Simulation summary

- α-Al2O3, Mg–Mg defect pair (Mg_Al–Mg_Al), charge +1, spin 3/2, about C1 symmetry, nucleus: Al with 6 O at 1.83 to 2.01 Å, 1.83 Å from the atom with the most spin, mean of 2 alike: DD-PBE0 on HSE06 geometries (remark: the ground state is unsure; the isotropic part lacks core polarization) isotropic ²⁷Al hyperfine coupling a -8.53 MHz, axial ²⁷Al hyperfine coupling b (A∥ = a + 2b) 0.41 MHz
- wurtzite AlN [P6_3mc], Ge–S defect pair (Ge_Al–S_N), charge +1, spin 1/2, about Cs symmetry, nucleus: Al with 4 N at 1.87 to 1.90 Å, 3.21 Å from the atom with the most spin, mean of 2 alike: DFT-HSE06 (remark: this charge is never the stable one; the isotropic part lacks core polarization) isotropic ²⁷Al hyperfine coupling a 12.9 MHz, axial ²⁷Al hyperfine coupling b (A∥ = a + 2b) 1.37 MHz